Computed values

ordered YIn0.2Al0.8 (P4/mmm) by PET-OMAD-S (machine-learned potential) => elastic constant C44 60.29 GPa, Poisson's ratio (Hill average) 0.276
CaPd2SiP (I4mm) by PET-OMAD-S (machine-learned potential) => elastic constant C44 57.29 GPa, Poisson's ratio (Hill average) 0.317, longitudinal speed of sound in a polycrystal 5.377 km/s, transverse speed of sound in a polycrystal 2.781 km/s, elastic Debye temperature 363.4 K
PdNi5 (P-6m2) by MACE-MPA-0 (machine-learned potential) => elastic constant C44 65.32 GPa, Poisson's ratio (Hill average) 0.326, longitudinal speed of sound in a polycrystal 5.667 km/s, transverse speed of sound in a polycrystal 2.882 km/s, elastic Debye temperature 422.0 K
CsRbTe (P4/nmm) by SevenNet-0 (machine-learned potential) => elastic constant C44 3.46 GPa, Poisson's ratio (Hill average) 0.310, longitudinal speed of sound in a polycrystal 2.142 km/s, transverse speed of sound in a polycrystal 1.124 km/s, elastic Debye temperature 97.38 K